With r2SCAN, we obtain for Al1 O4 Sb1 (P-421m) an E_form of -2.29 eV per atom. With PBEsol, we obtain for B2 Cr1 Ta1 (Amm2) an E_form of -0.65 eV per atom.